| formula | symmetry | case | experiment | functional | remark | calculated energy band gap [eV] |
|---|---|---|---|---|---|---|
| alpha-elemental tin | - | [001] axis strained by +1.6%, remaining dimensions unchanged | unstrained Sn (α, Fd-3m): band gap 0.0 eV (300 K) | TM | - | 0.00 |
| chalcopyrite CdGeAs2 | I-42d | +3.6% shear strain between [001] and [110] | unstrained CdGeAs2 (I-42d): band gap 0.53 eV (0 K) | HSE06 | - | 0.40 |
| CaPdH4 | Immm | - | - | r²SCAN | - | 1.11 |
| GaAl2B2N5 | R3m | - | - | vdW-DF2 | - | 2.97 |
| RuW | Pmma | fixed WPt cell | unstrained RuW (phase not stated): band gap 0 eV (a metal, no gap) | HSEsol+SOC | - | 0.00 |
| C40 vanadium disilicide | P6$_{2}$22 | shear strain of +1.5% between the [11$\bar{2}$0] and [1$\bar{1}$00] directions | unstrained VSi2 (P6222): band gap 0 eV (a metal, no gap) | SOGGA | - | 0.00 |
| elemental sulfur (S) | C222$_{1}$ | (001) biaxial strain, ε = +1.5% | unstrained S (native sulfur, Fddd): band gap 2.6 eV (approximate) | DD-RSH-CAM | doubtful: the k-points may have missed a band edge, or a crossing of bands | 3.69 |
| MnSiO3 | R-3 | - | - | PBEsol+DMFT | - | 5.63 |
| Pd3Zn | P-6m2 | - | - | HSE12s | - | 0.00 |
| rutile SnO2 | P42/mnm | +3.6% uniaxial strain along [001], other dimensions held | unstrained SnO2 (rutile, P42/mnm): band gap 3.54 eV (298 K, direct) | HSE06 | - | 2.26 |
| Cd$_{2}$MgS$_{3}$ | Immm | - | - | HSE06 | - | 1.64 |
| TiAs$_{2}$O$_{6}$F$_{2}$ | P$\bar{3}$m1 | - | - | DD-RSH-CAM | - | 6.64 |
| Tl$_{2}$BaTe$_{4}$ | Cccm | - | - | HSE06 | - | 0.69 |
| K2PtF6 | Fm-3m | - | - | HSE12s | - | 5.55 |
| InGeCrF$_{6}$ | P3 | - | - | LDA+U+SOC | - | 2.20 |
| RuMoSi | I4mm | - | - | AM05 | - | 0.00 |
| Cu2Sn2AsBiSb2 | C2 | - | - | r2SCAN+SOC | - | 0.00 |
| VW$_{2}$S$_{5}$Te | Cm | - | - | rVV10 | - | 0.00 |
| AlBAs2 | P-4m2 | +1% biaxial strain in the (001) plane, other dimensions held | - | WC | - | 0.61 |
| rubidium hexafluoroiridate(V) (RbIrF$_{6}$) | R$\bar{3}$m | - | - | r2SCAN+rVV10 | - | 0.37 |
| HgMg$_{3}$Te$_{4}$ | Pm | - | - | GW (G0W0 from PBEsol) | - | 1.90 |
| ZnMgS$_{2}$ | R3m | - | - | PBEsol+D3(BJ) | - | 2.33 |
| ω-columbium | - | uniaxial strain ε = +1.5% along [1$\bar{1}$00] | unstrained Nb (phase not stated): band gap 0 eV (a metal, no gap) | HSEsol | - | 0.00 |
| GaCo$_{2}$Ge$_{2}$ | P$\bar{3}$m1 | - | - | vdW-DF-C09 | - | 0.00 |
| PdRh$_{2}$Si$_{2}$ | P4/mbm | - | - | HISS | - | 0.00 |
| B1 zinc telluride | - | - | ZnTe (F-43m): band gap 2.3 eV (bulk) | HSE06 | - | 0.00 |
| BiCdMgLi$_{2}$Sb | Pmm2 | shear strain of +3.6% between the [001] and [100] directions | - | HSE06 | - | 0.87 |
| Rh$_{2}$NbTi$_{5}$ | P$\bar{4}$m2 | - | - | HSE12+SOC | - | 0.00 |
| Al$_{2}$InN$_{3}$ | Imm2 | - | - | HSE06 | - | 2.92 |
| ZnNiPtAg | I$\bar{4}$m2 | fixed MgPtNiZn cell | - | LDA | - | 0.00 |
| TiTaNbAl5 | P4/mmm | - | - | r²SCAN | - | 0.00 |
| BiAgF$_{4}$ | I4$_{1}$/amd | - | - | CAM-B3LYP | - | 8.02 |